DFT results

Crystal	Space group	System	Theory	Remark	Result
Ta2WMo2	C2/m	-	r2SCAN	-	density of states within about 0.2 eV of the Fermi level 0.482 states/eV per atom
B20 NiSi (001)	-	6.7 Å slab	PBEsol	-	density of states within about 0.2 eV of the Fermi level 0.371 states/eV per atom
Au (001)	I4/mmm	7.2 Å slab	WC+SOC	doubtful	density of states within about 0.2 eV of the Fermi level 0.333 states/eV per atom
rutile VO2	P42/mnm	-	PBE	-	density of states within about 0.2 eV of the Fermi level 0.473 states/eV per atom; spin polarisation near the Fermi level 97.03 %; largest spin moment on one atom 1.013 μB
HfVN2 (11-20)	P-6m2	5.3 Å slab	r2SCAN	-	density of states within about 0.2 eV of the Fermi level 0.466 states/eV per atom
CoPdGeSi (001)	P21	4.7 Å slab	PBEsol	-	density of states within about 0.2 eV of the Fermi level 0.789 states/eV per atom
PtCoO2	R-3m	(11-20) surface, 4.2 Å film	PBE	-	density of states within about 0.2 eV of the Fermi level 0.808 states/eV per atom
Mn2IrGe	F-43m	-	PBEsol	-	density of states within about 0.2 eV of the Fermi level 0.721 states/eV per atom; mean Fermi velocity 2.076 10⁵ m/s; spin polarisation near the Fermi level 97.93 %; largest spin moment on one atom 2.880 μB
CoCuSn2 (10-10)	P-3m1	10.3 Å slab	PBEsol	-	density of states within about 0.2 eV of the Fermi level 0.725 states/eV per atom
Ti3MoN2	Imm2	-	r2SCAN	-	density of states within about 0.2 eV of the Fermi level 0.664 states/eV per atom
HfZrN2	P4/mmm	-	PBE	-	density of states within about 0.2 eV of the Fermi level 0.309 states/eV per atom; mean Fermi velocity 10.08 10⁵ m/s
FeNiB	Ima2	(010) surface, 7.5 Å film	vdW-DF-cx	-	density of states within about 0.2 eV of the Fermi level 0.802 states/eV per atom; spin polarisation near the Fermi level -51.07 %; largest spin moment on one atom 2.785 μB
TaNbC2 (11-20)	R-3m	9.4 Å slab	PBE	-	density of states within about 0.2 eV of the Fermi level 0.364 states/eV per atom
MoReS2Se2	Cm	sheet, 1 ML	rev-vdW-DF2	-	density of states within about 0.2 eV of the Fermi level 0.494 states/eV per atom
PdPtSbBi (11-20)	P3m1	6.3 Å slab	BLYP	-	density of states within about 0.2 eV of the Fermi level 0.519 states/eV per atom
HfSnSe4	P2/m	-	r2SCAN	-	density of states within about 0.2 eV of the Fermi level 0.158 states/eV per atom
PbSiCSn	Pmm2	-	rev-vdW-DF2	-	density of states within about 0.2 eV of the Fermi level 0.295 states/eV per atom
VC	P-6m2	(11-20) surface, 5.6 Å film	PBEsol	doubtful	density of states within about 0.2 eV of the Fermi level 0.591 states/eV per atom
Fe2Co	-	(010) film, thickness ≈ 8 Å, indexed as {110} in the underlying cubic cell, Al substituted for the outermost Fe	r2SCAN	-	density of states within about 0.2 eV of the Fermi level 0.522 states/eV per atom; spin polarisation near the Fermi level -42.95 %; largest spin moment on one atom 2.716 μB
TaCu (11-20)	P-6m2	9.8 Å slab	PBE	-	density of states within about 0.2 eV of the Fermi level 0.820 states/eV per atom
TiIrSi2	P21/m	-	PBE	-	density of states within about 0.2 eV of the Fermi level 0.537 states/eV per atom
HfZr2N3 (001)	I4/mmm	20.6 Å slab	PBE	-	density of states within about 0.2 eV of the Fermi level 0.345 states/eV per atom
IrTe2 (010)	C2/m	6.0 Å slab	PBEsol	-	density of states within about 0.2 eV of the Fermi level 0.606 states/eV per atom
InAuSb2 (11-20)	P3m1	8.6 Å slab	PBE	doubtful	density of states within about 0.2 eV of the Fermi level 0.102 states/eV per atom